monoclinic ZrO2 (space group P21/c), Cl on O's site next to a vacancy of O, charge -2, spin 1/2, on the O site with 4 Zr at a mean 2.21 Å and the O site with 3 Zr at a mean 2.09 Å, about C1 symmetry / r2SCAN on HSE06 geometries / total chlorine spin population: 0.01 electrons / total oxygen spin population: 0.26 electrons / total zirconium spin population: 0.73 electrons